Simulation summary

a (001)-oriented monoclinic MnRuP2 surface [P2_1/m] (film thickness 12.0 Å) was studied in PBE (remark: doubtful), where its DOS within ~0.2 eV of EF equals 0.844 states/eV per atom.
Within PBE, CsCl-type TiRu is found to have a DOS within ~0.4 eV of EF of 0.299 states/eV per atom.